bulk InAs (F-43m) in which 3.7% of the indium sites are occupied by tin (impurity density 6.6×10²⁰ cm⁻³) (periodic dopant array, charge state q = 0, cell fixed to the undoped r2SCAN+rVV10 lattice, no SOC) was studied in LAK on r2SCAN geometries (remark: not checked against measurements), where its height of the Fermi level above the conduction band bottom for rigid-band doping of the pure crystal to the same free-electron density equals 1.214 eV and its electronic density of states at E_F from the undoped band structure, rigidly filled with the same number of conduction electrons equals 3.6e+21 per eV per cm³.
Within RPBE on rescaled rev-vdW-DF2 geometries, W_Ni in NiSi(111) (Ni/Si-terminated, site depth 0.5 Å) (b < a < c setting) (remark: the same calculation in rev-vdW-DF2 missed its lab check on pure metals) is found to have a substitution energy ΔE_sub (W source: solid W, Ni sink: bulk ferromagnetic Ni) of 2.17 eV and an E_seg (vs. equivalent site 4.0 Å deep, negative when this site is preferred) of 0.39 eV.
Within ωB97M-V//ωB97X-D3(BJ), the gas-phase dissociative ionization e⁻ + SiCl4(NHMe2) → SiCl3(NHMe2) + Cl⁺ + 2 e⁻ (remark: not checked against measurements) is found to have a thermochemical threshold E_th(0 K) of 17.23 eV.
Within DFT (PBEsol), a-Co35Al65 (melted and then quenched) (remark: a learned potential made the glass) is found to have a density of 4.78 g/cm3.
Pca2₁ Hf0.5Zr0.5O2 with 12.5% Al on cation sites and 6.25% F on anion sites (fully relaxed, one Hf14Zr14Al4O60F4 special quasirandom structure (SQS), single-domain, x_1 along the long axis and x_3 along P, with P referenced to fluorite) was studied in r2SCAN+rVV10 (remark: not checked against measurements; a more distorted form of the stress-free polar phase is lower; uncertain, as one strain is very soft), where its piezo coefficient d33 equals -2.4 pm/V, its piezo coefficient d31 equals -8.0 pm/V, its piezo coefficient d32 equals -1.4 pm/V, its piezo coefficient d15 equals -11.2 pm/V and its piezo coefficient d24 equals 7.5 pm/V.
CO2 adsorbed on amorphous SiO2 with 4.1 OH per nm² (coverage 0.69 per nm², intact) was studied in r2SCAN+rVV10 (remark: one small patch, and a learned potential made the glass; the surface is metastable, as it has a lower form; at best metastable, as a reacted form is lower in r2SCAN+rVV10), where its adsorbate net charge from Bader analysis equals 0.00 e and its adsorption-induced vacuum level shift equals 0.02 eV.
Within PBEsol (partly with r2SCAN force constants) + T-matrix and Boltzmann transport, Sn_As in zincblende gallium arsenide (charge state -1, free-carrier scattering neglected, defect concentration 1 × 10²⁰ cm⁻³) (remark: the same calculation in r2SCAN missed its lab check on dopants that give free carriers; the defect's scattering is probably a little low) is found to have a lattice thermal conductivity at 300 K with a boundary scattering length of 20 nm of 5.20 W/mK, a lattice thermal conductivity at 300 K with a boundary scattering length of 100 nm of 10.2 W/mK and a lattice thermal conductivity at 300 K with a boundary scattering length of 1000 nm of 18.2 W/mK.
Within detailed balance with unit sticking on r2SCAN+rVV10//rev-vdW-DF2, CH3Br adsorbed on the Si-terminated (10-11) surface of hexagonal MoSi2 (remark: the same calculation in rev-vdW-DF2 missed its lab check on binding energies) is found to have a log10(k_d/s⁻¹) for desorption at 200 °C of 10.6, a log10(k_d/s⁻¹) for desorption at 300 °C of 11.2 and a log10(k_d/s⁻¹) for desorption at 400 °C of 11.6.
Within ωB97M-V/SMD//B3LYP-D4, the aqueous cleavage of the Si-O bond of Si(C2H5)(OH)2-OSiH3 (a cluster model of a low-k film or a silane's monolayer) by HF (3 further explicit waters, etchant at 1 mol/L, associative path) (remark: this method missed its lab check; in ωB97M-V/SMD it lies below a neighboring minimum, so is no barrier from that side) is found to have a Gibbs free energy of the first transition state (Si-F bond formation and H transfer) relative to the separated reactants at 25 °C of 64.2 kJ mol⁻¹, a free energy of the hydrogen-transfer transition state TS2 with respect to the isolated reactants at 25 °C of 50.5 kJ mol⁻¹ and a Gibbs free energy of TS3 (Si-O bond cleavage) relative to the separated reactants at 25 °C of 44.9 kJ mol⁻¹.
Within r2SCAN meta-GGA, wurtzite AlN with La on 16.7% of the cation sites ((0001) film at -1% biaxial strain, one quasi-random Al40La8N48 cell) (remark: the same calculation in r2SCAN+rVV10 missed its lab check) is found to have an ε∞ (E ⊥ c) of 5.10 and an ε∞ (E ∥ c) of 5.24.
Within HSE06 on r2SCAN geometries, an O atom (bonded to 3 In; 2.48 Å from the defect) at an O vacancy (charge +2; the missing O was bonded to 3 In and 1 Zn; nearest metals In at 2.4 Å, In at 2.4 Å, In at 2.4 Å, Zn at 2.9 Å and In at 3.2 Å) in amorphous In-Ga-Zn oxide (In:Ga:Zn = 3:1:2) (remark: such values missed their lab check; a learned potential made the glass) is found to have a NQCC C_Q for ¹⁷O of 6.90 MHz.
gaseous AlCl2(NHtBu) (name: (tert-butylamido)dichloroaluminium) was studied in binary-encounter-Bethe (BEB) theory on Hartree-Fock orbitals with an ωB97M-V threshold (remark: not checked against measurements), where its total ionization cross section at an incident electron energy of 70 eV equals 20.9 Å², its total ionization cross section at an incident electron energy of 100 eV equals 20.3 Å², its total ionization cross section at an incident electron energy of 200 eV equals 16.0 Å², its total ionization cross section at an incident electron energy of 500 eV equals 9.27 Å² and its total ionization cross section at an incident electron energy of 1000 eV equals 5.59 Å².